First-principles data

Task: estimate the hybrid DFT (HSE06) result for triclinic Ga27As26N [P1, triclinic].
Answer: crystallographic density Dx 5.28 g/cm³ and E_hull (compound itself excluded from the hull) 30 meV/atom

Q: What does DD-r2SCANH with spin-orbit coupling give for cubic zinc sulfide?
A: The lowest direct band-to-band transition energy minus band gap in DD-r2SCANH is 0.00 eV.

Task: estimate the DFT (r2SCAN) result for the rhombohedral V4C3H (01-15) surface [R-3m, rhombohedral].
Answer: surface energy per unit area 2.01 J/m²

Task: estimate the DFT (PBEsol) result for the (01-3) surface of LaTi7Ta8C16 [P-1].
Answer: surface energy per unit area 1.42 J/m²

Task: estimate the DFT (r2SCAN) result for the monoclinic TaVC (10-1) surface [P2/m, monoclinic].
Answer: surface energy per unit area 3.00 J/m²

Task: estimate the DFT (r2SCAN) result for monoclinic Co3PbSn5 [C2/m, monoclinic].
Answer: mean atomic volume 22.0 Å^3/atom

Task: estimate the hybrid DFT (HSE06) result for monoclinic CuZnGaSe3 [Cm, monoclinic].
Answer: theoretical Eg (direct) 1.19 eV and theoretical E_gap with SO coupling 1.16 eV

Task: estimate the DFT (r2SCAN) result for the tetragonal Mg2Cd3TeS4 (100) surface [I-4m2, tetragonal].
Answer: surface energy per unit area 0.46 J/m²